Calculated properties

Formula & Symmetry & System & Method & Result \\
\hline
trigonal WMoSe$_{3}$Te & P3m1 & biaxial ε$_{∥}$ = -1.2%, (0001) plane & r2SCAN+D3(BJ) & directional harmonic mean hole mass ⟨1/m$_{h}$*⟩⁻¹ 1.412 m_0; E$_{strain}$ 4.390 meV atom⁻¹; ⟨σ$_{∥}$⟩ (tension positive) -2.666 GPa \\
trigonal Cs$_{4}$BiTaCl$_{12}$ & P$\bar{3}$m1 & - & PET-MAD-S 1.6+D3(BJ) (machine-learned potential) & lowest zone-center optical phonon frequency (negative if imaginary) 22.41 cm^-1 \\
trigonal W$_{2}$Re$_{2}$SeTe$_{7}$ & P3m1 & - & rVV10 & ΔE$_{f}$ 0.12 eV per atom \\
tetragonal LaLuAl$_{2}$O$_{6}$ & I$\bar{4}$2m & under uniaxial strain of +2% in the [110] direction, other dimensions fixed & DFT (PBEsol) & electron band mass 0.75 m_0 \\
Fe2PtNi & Cmmm & -2% uniaxial strain along [001] & DFT (PBEsol) & density of electronic states g(E) within roughly 0.2 eV on either side of the Fermi level 0.631 states/eV per atom; average band velocity magnitude at E$_{F}$ 4.368 10⁵ m/s; spin polarization near E$_{F}$ -46.47 %; maximum site-projected spin moment 2.786 μ_B \\
rhombohedral Ge$_{2}$ZrTiO$_{6}$ & R3m & uniaxially strained by -1.2% along [0001] & HSE06 hybrid DFT & calculated electronic band gap 3.55 eV \\
orthorhombic Sr$_{2}$ZrHfO$_{6}$ & Pmm2 & - & DFT (PBEsol) & ΔE$_{f}$ -3.42 eV per atom \\
tetragonal ordered Si$_{0.5}$Ge$_{0.25}$Sn$_{0.25}$ & P$\bar{4}$m2 & - & MS2 & mean atomic volume 24.1 Å³ per atom \\